Simulation summary

HSE06+D3(BJ) run on HfSe3Te3Zr2 in P31m (remark: doubtful: it includes the strain energy of another functional's geometry) finished: formation energy per atom = -1.26 eV per atom
WC run on CaSn2Se3 in P-3m1 finished: formation energy per atom = -0.94 eV per atom
MACE-MPA-0 (machine-learned potential) run on Cu3Al5 in Amm2 finished: formation energy per atom = -0.08 eV per atom
hybrid DFT (HSE06) run on SrCaMgAs2 in Cmc21 finished: formation energy per atom = -1.23 eV per atom
optB88-vdW run on CdSSe2TeZn3 in Cm (remark: doubtful: it includes the strain energy of another functional's geometry) finished: formation energy per atom = -0.63 eV per atom
rVV10 run on S6SnTiZr in P3m1 finished: formation energy per atom = -1.19 eV per atom
DFT-PBEsol run on CuHf2Ru in Fm-3m finished: formation energy per atom = -0.38 eV per atom
hybrid DFT (HSE06) run on Ca2Sb2O7 (calcium pyroantimonate) in C2/m finished: formation energy per atom = -2.04 eV per atom
MS-PBEl run on ZrZn2Ga in Fm-3m finished: formation energy per atom = -0.08 eV per atom
DFT-PBEsol run on KTaF6 (potassium hexafluorotantalate(V)) in R-3 finished: formation energy per atom = -3.28 eV per atom
N12 run on AgBO2 (silver metaborate) in C2/m finished: formation energy per atom = -1.55 eV per atom
MACE-MPA-0 (machine-learned potential) run on AlInSe2 in C2/c finished: formation energy per atom = -0.69 eV per atom